Q: What does r2SCAN+U+rVV10 give for Rb2NiMnCl6 (P4/mmm)?
A: The site magnetic moment (max.) is 4.40 μ_B, the magnetic polarization J is 0.00 T and the energetic preference for ferromagnetism over the lowest-lying alternative ordering is -91 meV per magnetic atom.

Task: estimate the r2SCAN result for Na2V2B2O9 (R-3).
Answer: formation energy -2.35 eV atom⁻¹